Computed values

K2NiP2 (space group Cmcm) (gap: HSE06, wavelength: 589, thickness: 500) was studied in an independent-particle absorption spectrum (r2SCAN+rVV10, shifted to HSE06's gap), where its theoretical absorption onset offset E$_{onset}$ − E$_{g}$ equals 0.28 eV, its spread in the absorption edge across light polarizations equals 0.20 eV, its absorption coefficient at 589 nm equals 1.51 per μm and its theoretical maximum solar cell efficiency for a film 500 nm thick equals 18.9 %.
Within r2SCAN+rVV10, LaTh$_{2}$B$_{2}$C$_{3}$ (space group #10) is found to have a cell volume per atom of 16.5 Å^3/atom.
Within AMSET (r2SCAN's bands fitted to HSE06's, with spin-orbit coupling), wurtz-stannite copper zinc silicon sulfide (temperature: 300, bands: hse06, carriers: holes, doping: 19) is found to have a μ$_{h}$ (AMSET, 300 K) of 36 cm² V⁻¹ s⁻¹, a hole drift mobility along the second-best axis at room temperature from AMSET of 20 cm² V⁻¹ s⁻¹, a Fröhlich scattering fraction for holes in the impurity-free crystal at room temperature of 97 %, a polar optical phonon scattering rate of holes in the pure crystal at room temperature of 46.5 per ps, a hole mobility at p = 10¹⁹ cm⁻³ and 300 K (AMSET) of 25 cm² V⁻¹ s⁻¹ and a p-type conductivity at p = 10¹⁹ cm⁻³ and 300 K (AMSET) of 40 S/cm.
Within DD-r2SCANH with spin-orbit coupling, KTa(BO$_{3}$)$_{2}$ (space group #148) is found to have a DD-r2SCANH minimum direct gap minus fundamental gap of 0.00 eV.
Within r2SCAN+rVV10, Rb3IF2 (space group P-3m1) is found to have a mass density of 4.07 g/cm³, an energy relative to the most stable decomposition products of 79 meV atom⁻¹ and a cohesive energy of 3.39 eV/atom.
Within linear response in PBEsol, LaInSn$_{2}$ (space group #123) is found to have a λ$_{e}$-ph of 0.51.
CuHfTaS$_{5}$ (space group #11) was studied in r2SCAN+rVV10 (remark: or more), where its largest principal value of the conduction-band effective mass tensor equals 50 m0.
Within DFT (r2SCAN), HgNbO$_{3}$ (space group #98) is found to have a mass density of 7.43 g/cm³, an energy relative to the most stable decomposition products of 15 meV atom⁻¹ and a cohesive energy of 5.23 eV/atom.
Within DFT (r2SCAN), Ca$_{4}$CdO$_{5}$ (space group #87) is found to have an electronic part of the relative permittivity at the r²SCAN level of 3.85.
Within DFT (r2SCAN), SrPtIn$_{2}$ (space group #63) is found to have an energy width ΔE of the transparent range above the lowest plasmon resonance of 8.51 eV, a photon-energy span of the hyperbolic band of 0.00 eV, a chroma in the L*a*b* color space of 4, a color coordinate L* of 76, an a* of 2 and a color coordinate b* of -4.
CsLiS (space group #129) was studied in r2SCAN+rVV10, where its mass density equals 3.75 g/cm³, its energy relative to the most stable decomposition products equals -24 meV atom⁻¹ and its cohesive energy equals 3.24 eV/atom.
Sc(CN$_{2}$)F (space group #47) was studied in hybrid DFT (HSE06), where its ε$_{s}$ equals 11.0.
Within DFT (r2SCAN), KCaBO3 (space group C2/m) is found to have a mass density of 2.85 g/cm³, an energy relative to the most stable decomposition products of -12 meV atom⁻¹ and a cohesive energy of 5.71 eV/atom.
Within hybrid DFT (HSE06), Sr$_{2}$La$_{2}$P$_{3}$H (space group #166) is found to have a formation energy per atom of -1.33 eV/atom.
Within DFT (r2SCAN), half-Heusler LiAlSn (space group #216) is found to have a cell volume per atom of 22.0 Å^3/atom.
Chevrel-phase AgMo$_{6}$S$_{8}$ was studied in r2SCAN+rVV10, where its majority-minus-minority spin polarisation of the current equals 0.0 %, its r.m.s. velocity on the Fermi surface equals 2.11 10⁵ m/s, its min. plasma freq. over all directions equals 1.61 eV, its electron mean free path–resistivity product λρ_0 equals 36.5 10⁻¹⁶ Ω m², its ρ$_{0λ}$ along the optimal transport axis equals 30.5 10⁻¹⁶ Ω m² and its (ρλ)_max (worst axis) equals 40.5 10⁻¹⁶ Ω m².